When ThTaN3 [Pm-3m] is calculated with r²SCAN, the enthalpy of formation is -1.49 eV atom⁻¹.

When B6O [R-3m, rhombohedral] is calculated with r2SCAN+rVV10, the particle elongation (Gibbs–Wulff construction) is 1.063, the flatness of the equilibrium crystal shape is 1, the largest {hkl} Wulff area fraction is 41 %, the weighted surface energy of the Wulff shape is 3.17 J/m2, the formation energy of a 5 nm nanoparticle is -0.573 eV atom⁻¹ and the sphericity of the Wulff shape is 0.94.